Calculated properties

r2SCAN gives monoclinic HfSi3S8 (C2/m) a hole effective mass (harmonic mean over directions) of 0.549 m_0.
r2SCAN gives orthorhombic Co2PtAl4 (Imm2) an E_f of -0.36 eV/atom.
rev-vdW-DF2 predicts that Ti2ZrS2Se4 (P3m1) has an atomic volume of 22.5 Å³/atom.
HSE06 predicts that rhombohedral La2GeI2 (R-3m) has a calculated E_g of 0.71 eV.
r2SCAN gives TiCu2Al4 (R-3m) an E_f of -0.30 eV/atom.
PBEsol gives Ti2CrGa2 (P4/mbm) a DOS near E_F (about ±0.2 eV) of 0.837 states/eV per atom, a spin polarisation near the Fermi level of -41.35 % and a maximum local spin moment of 1.631 μ_B.
SevenNet-0 (machine-learned potential) gives hexagonal Hf2InP (P63/mmc) a lowest q = 0 optical phonon frequency ν_opt (minus sign if imaginary) of 37.07 1/cm.
r2SCAN-L gives HfTaAg (P4/nmm) a DOS near E_F (about ±0.2 eV) of 0.830 states/eV per atom.
EAM (force field) predicts that monoclinic Ti3Al7 (C2/m) (under biaxial strain of -1.2% in the (001) plane) has an energy difference ΔE with respect to the unstrained lattice of 3.541 meV/atom and a ⟨σ_∥⟩ (tension positive) of -2.903 GPa.
MACE-MPA-0 (machine-learned potential) predicts that tetragonal LiBa2CuO4 (P4/mmm) (remark: without LO-TO splitting) has a highest Γ-point phonon frequency of 481 1/cm.
WC predicts that orthorhombic Hf4CN (Cmmm) has a DOS near E_F (about ±0.2 eV) of 0.485 states/eV per atom.
r2SCAN predicts that tetragonal CaMnSb2 (P4/nmm) (under biaxial strain of +3% in the (001) plane) has a maximum local spin moment of 4.111 μ_B, an energy difference ΔE with respect to the unstrained lattice of 15.76 meV/atom and a ⟨σ_∥⟩ (tension positive) of 3.046 GPa.